DFT results

Crystal; Space group; Case; Theory; Remark; Result
ε-iron(III) oxyhydroxide; Pmn21; at 600 K; r2SCAN+U; -; "single-grain lattice thermal conductivity κ_l (a axis, 100 nm grain) 6.3 W/mK; intragranular κ_lat along the b axis (grain size 100 nm) 3.8 W/mK; c-axis lattice thermal conductivity of a single 100 nm grain 4.7 W/mK"
Pt4Zr3Sb4; I-42m; -; r²SCAN; -; "square root of the c-axis mean-square displacement (MSD) of Zr at 298 K 0.066 Å; root mean square atomic displacement (Zr, ⊥ c, 298 K) 0.065 Å; square root of the c-axis mean-square displacement (MSD) of Pt at 298 K 0.071 Å; root mean square atomic displacement (Pt, ⊥ c, 298 K) 0.070 Å; square root of the c-axis mean-square displacement (MSD) of Sb at 298 K 0.071 Å; root mean square atomic displacement (Sb, ⊥ c, 298 K) 0.072 Å"
η-Ni6Mo6C; -; -; r²SCAN; -; "Mo root mean square displacement (1D RMSD) at 298 K 0.060 Å; Ni root mean square displacement (1D RMSD) at 298 K 0.061 Å; C root mean square displacement (1D RMSD) at 298 K 0.065 Å"
Na4TiO4; P-1; electrons; HSE06 + SOC; -; "thermoelectric power at 300 K and a carrier density of 1e+18 cm⁻³ -428 uV/K; thermoelectric power at 300 K and a carrier density of 1e+19 cm⁻³ -235 uV/K; thermoelectric power at 300 K and a carrier density of 1e+20 cm⁻³ -81 uV/K"
Ca3SrGe2; Pmc21; -; r²SCAN; -; "Frohlich constant for electrons 0.568; polaronic binding energy of a conduction electron 12 meV; electron polaron mass 0.30 mₑ; hole–LO-phonon Fröhlich coupling α_h 0.897; E_b (hole polaron) 19 meV; polaronic hole mass 0.63 mₑ"
CaSbAsO6; P-31c; at 600 K; r²SCAN; -; "median mean free path (MFP) of heat-conducting phonons 17 nm; thermal-conductivity-weighted median phonon group velocity 3.3 km/s; median phonon lifetime (heat-carrying modes) 5.4 ps"
Mo3RbSe3; P63/m; -; HSE06 + SOC; -; "carrier concentration n = p in the undoped material at 300 K 3.5e+19 cm⁻³; carrier concentration n = p in the undoped material at 600 K 5.5e+19 cm⁻³; carrier concentration n = p in the undoped material at 900 K 7.7e+19 cm⁻³"
VNbBa2O6; I4/mmm; -; r2SCAN+U; -; "phonon free energy F_ph(50 K) 58 meV/atom; phonon free energy F_ph(100 K) 56 meV/atom; phonon free energy F_ph(200 K) 46 meV/atom; phonon free energy F_ph(298 K) 28 meV/atom; phonon free energy F_ph(600 K) -67 meV/atom; phonon free energy F_ph(1000 K) -248 meV/atom"
Ta3Ge; P42/n; -; r²SCAN; -; "dν/dP of the highest-wavenumber mode 2.2 cm-1/GPa; Gruneisen parameter of the highest phonon mode 1.63; lowest mode Grüneisen parameter γ_i, excluding modes below 50 cm-1 1.1; B_0 212 GPa"
Al2Ba3Ge2; Immm; -; r²SCAN; -; ρ(300 K) 100.0 micro-ohm cm
YMgScSe4; Imma; at 300 K; r2SCAN+rVV10; -; "lattice component of thermal conductivity (κ_l) 5.7 W/mK; lattice thermal conductivity without isotope scattering 5.7 W/mK; κ_lat (grain size 100 nm) 3.0 W/mK; lattice heat diffusivity 3.8 mm²/s; volumetric specific heat at constant volume 1.49 MJ/(m³ K); heat-capacity-weighted anharmonic linewidth (% of frequency) 1.2"
WTiO4; P2/m; -; r2SCAN+U and PBEsol+U; -; static ε_r 60.0
TiPdF6; R-3; at 300 K; r²SCAN; -; "single-grain lattice thermal conductivity κ_l (a axis, 100 nm grain) 3.2 W/mK; intragranular κ_lat along the b axis (grain size 100 nm) 3.2 W/mK; c-axis lattice thermal conductivity of a single 100 nm grain 4.3 W/mK"
CuSrSbOSe2; P21/m; -; HSE06 + SOC; -; carrier concentration n = p in the undoped material at 900 K 5e+15 cm⁻³
calcium iron arsenide; I4/mmm; -; r²SCAN; "In frozen waves, with the same functional and other k-points, the mode nearest to the one at 239 cm⁻¹ lies at 228, so that frequency is doubtful; In frozen waves, with the same functional and other k-points, the mode nearest to the one at 266 cm⁻¹ lies at 254, so that frequency is doubtful"; "dν/dP of the highest-wavenumber mode 5.6 cm-1/GPa; Gruneisen parameter of the highest phonon mode 1.27; lowest mode Grüneisen parameter γ_i, excluding modes below 50 cm-1 0.6; B_0 60 GPa"
MoW3; I4/mmm; -; r²SCAN; -; "electron–phonon coupling constant λ 0.29; percentage of the electron-phonon coupling constant λ from the three lowest branches 12 %; superconducting transition temperature 0.00 K; T_c (anisotropic) 0.00 K; Sommerfeld constant γ including the electron-phonon factor (1 + λ) 5.1 mJ/(K² mol of formula units); spin-summed Fermi-level DOS 0.42 per eV per atom"